We ran r²SCAN ΔSCF on r²SCAN+rVV10 geometries on a C atom (in C2H4O; bonded to 3 H and C) of reacted MeCHO (turned into C3H7O (with CH3 from the slab, on Si)) on amorphous SiO2 with 2.1 OSiMe3 and 2.1 OH per nm² (coverage 0.69 per nm²) (remark: not checked against measurements; one small patch, and a learned potential made the glass; the surface is metastable, as it has a lower form; other products may be lower) and found that its core-level C 1s binding-energy shift (relative to C bonded to 3 H and C in gaseous MeCHO) is -1.71 eV, its initial-state part of the C 1s shift (relative to C bonded to 3 H and C in gaseous MeCHO) is -0.86 eV and its final-state (screening) part of the C 1s shift (relative to C bonded to 3 H and C in gaseous MeCHO) is -0.85 eV.